F at the Σ11 (113)[1-10] symmetric tilt grain boundary in fcc Ir, substituting for Ir, 8.16 solute atoms per nm² / r2SCAN meta-GGA (remark: the solute changed the boundary's structure) / shortest F-Ir distance: 2.10 Å / Bader charge of the F solute: -0.65 e / expansion normal to the boundary, relative to the clean one: -0.25 Å